DFT results

We ran r2SCAN on Pt$_{2}$La$_{3}$Ge$_{3}$ (Cmcm) and found that its cell volume per atom is 24.0 A^3/atom.